DFT results

Formula & Symmetry & Case & Theory & Energy relative to the unstrained cell [meV/atom] & Mean in-plane stress, positive in tension [GPa] \\
\hline
Ba2NF & R-3m & +2.4% biaxial strain in the (0001) plane & BLYP & 8.866 & 2.353 \\